Simulation summary

Q: What does optB88-vdW give for sulvanite-type copper tantalum selenide (+2.4% strain along the [111] axis, no transverse cell relaxation)?
A: The harmonic mean of the directional hole effective masses is 0.677 m0, the strain energy per atom is 2.352 meV/atom and the uniaxial stress (+ tensile, − compressive) is 1.372 GPa.